DFT results

crystal	space group	method	density of states within about 0.2 eV of the Fermi level [states/eV per atom]	spin polarisation near the Fermi level [%]	largest spin moment on one atom [μB]
Fe4CoNi5	P4/mmm, No. 123	AM05	0.746	-42.75	2.480